Simulation summary

tetragonal Ni2LuB2C [#139], +3.6% (110) biaxial strain / PBE+SOC / DOS near E_F (about ±0.2 eV): 0.490 states/eV per atom
CuCdInO3 [P3m1], at 20 GPa / PET-MAD-S 1.6 (machine-learned potential) / average volume per atom: 10.8 Å³/atom
fluorite-type In2Au / BLYP+SOC / DOS near E_F (about ±0.2 eV): 0.395 states/eV per atom / ⟨v_F⟩: 10.48 10⁵ m/s
cubic TlYRbCsCl6 [#216] / DFT-PBEsol / average volume per atom: 34.9 Å³/atom
cubic Al2CoPt [#225] / DFT (LDA) (remark: without LO-TO splitting) / maximum zone-center phonon frequency (no LO-TO splitting): 339 cm⁻¹
Cr2OSeBr2 [Pmm2], on the lattice of Cr2OSBr2 / DFT-PBE / highest spin moment of any atom: 3.403 Bohr magnetons
Sn3Ge [C2/m] / DFT-PBEsol / average volume per atom: 24.7 Å³/atom
rhombohedral Ru4CSi3 [#146] / DFT-r2SCAN / average volume per atom: 12.6 Å³/atom
monoclinic Al2InSb3 [#8], 44% unlike-species pairs, Cm ordering / vdW-DF (remark: doubtful: it includes the strain energy of another functional's geometry) / E_rel (reference: Cm ordering, 50% unlike pairs): 5.064 meV atom⁻¹
cubic Mn2ZnTe4 [#227] / MACE-MPA-0 (machine-learned potential) / average volume per atom: 27.9 Å³/atom
trigonal Zn3MgSe2Te2 [#156], +2.4% (0001) biaxial strain / AM05 / computed E_g: 0.82 eV
tetragonal MgNaSb [#129] / DFT-PBE (remark: without LO-TO splitting) / maximum zone-center phonon frequency (no LO-TO splitting): 274 cm⁻¹
rhombohedral Cu3AgO2 [#166] / DFT-PBEsol / Debye temperature Θ_D from the average sound velocity: 178.9 K
trigonal Pb3Sn2Si3 [#156] / DFT-PBEsol / ρ: 6.404 g/cm³ / mean nearest-neighbour distance: 2.623 Å / lattice parameter a: 4.399 Å / lattice parameter c: 14.60 Å / mean distance between the lead site and the 4 closest atoms: 2.757 Å
rhombohedral Cu4AgNi [#166] / MACE-MPA-0 (machine-learned potential) / lowest q = 0 optical phonon frequency ν_opt (minus sign if imaginary): 90.97 cm⁻¹
zinc-blende AlP [#216], -1.6% (001) biaxial strain / PBE+D3(BJ) (remark: without LO-TO splitting) / maximum zone-center phonon frequency (no LO-TO splitting): 459 cm⁻¹ [expt.: unstrained AlP (sphalerite, F-43m): zone-centre TO phonon 439 cm⁻¹ (298 K)]
6H-CoBa3Sb2O9 / PBE+U / formation energy from the elements: -2.46 eV atom⁻¹
monoclinic Sn3CuAu2 [#12], -3.6% (100) biaxial strain / DFT-r2SCAN / lattice parameter a: 13.60 Å / b lattice parameter: 4.153 Å / lattice parameter c: 8.831 Å / ρ: 10.84 g/cm³ / mean nearest-neighbour distance: 2.662 Å / min. Au–1NN distance: 2.631 Å
hexagonal GaTi6BSb [#174] / DFT-PBE / formation energy from the elements: -0.50 eV atom⁻¹
tetragonal OsFeSr2O6 [#139] / DFT (LDA) (remark: doubtful) / net spin moment: 0.39 μB per atom
tetragonal Cd2SnS3 [#139] / PET-OMAD-S (machine-learned potential) / elastic stiffness c44: 23.37 GPa
hexagonal MoWN2 [#187] / DFT-PBE / lattice parameter a: 2.873 Å / lattice parameter c: 5.771 Å / ρ: 12.39 g/cm³ / mean nearest-neighbour distance: 2.182 Å / min. W–1NN distance: 2.165 Å / longest W–neighbour distance in the first coordination sphere: 2.165 Å
monoclinic PdPt3Si4 [#6], ε_[100] = -0.75%, uniaxial / DFT-PBE / DOS near E_F (about ±0.2 eV): 0.231 states/eV per atom
MgZnO2 [P3m1] / DFT-PBE / average volume per atom: 12.4 Å³/atom
pyrochlore Ni2Hg2OF6 / DFT-r2SCAN / net spin moment: 0.00 μB per atom
BaCaTi2O6 [P4/mmm] / rVV10 (remark: doubtful) / directionally averaged hole effective mass (harmonic mean): 1.210 m_e
trigonal ZnCdMgO3 [#164], 33% unlike-species pairs, P-3m1 ordering / DFT-PBEsol / conduction-band effective mass: 0.20 m_e
MgGeP2 [Pna21] / DFT-PBEsol / ρ: 2.998 g/cm³ / mean nearest-neighbour distance: 2.369 Å / lattice parameter a: 6.727 Å / b lattice parameter: 8.104 Å / lattice parameter c: 6.458 Å / mean distance between the phosphorus site and the 4 closest atoms: 2.432 Å [expt.: MgGeP2 (sphalerite, F-43m): density 2.92 g/cm³ (298 K, X-ray)]
monoclinic AlInS3 [#12] / MACE-MPA-0 (machine-learned potential) (remark: without LO-TO splitting) / maximum zone-center phonon frequency (no LO-TO splitting): 352 cm⁻¹
tetragonal PbHfSr2O6 [#123] / DFT-PBEsol / conduction-band effective mass: 0.29 m_e
tetragonal AlGaIn2P4 [#115] / GLLB-SC / conduction-band effective mass: 0.16 m_e
2H-WTe2, -4.5% (0001) biaxial strain / PBE+rVV10L / E(ε) − E(0): 54.63 meV atom⁻¹ / average in-plane stress (σ_xx + σ_yy)/2 (tensile > 0): -8.239 GPa